Calculated properties

Compound & Space group & Case & Theory & Remark & Result \\
\hline
Al$_{2}$Ga$_{3}$N$_{2}$As$_{3}$ & R3m, No. 160 & under uniaxial strain of -2.25% in the [0001] direction & PBE+D3(BJ) & - & density of states N(E) averaged over approximately E$_{F}$ ± 0.2 eV 0.080 states/eV per atom \\
ReFePtNi & Pmmm & - & PBEsol & not the ground state & density of states N(E) averaged over approximately E$_{F}$ ± 0.2 eV 1.282 states/eV per atom; mean carrier speed at the Fermi energy 2.533 10⁵ m/s; spin polarization near the Fermi level 7.52 %; max. atomic spin moment m$_{s}$ 2.178 Bohr magnetons \\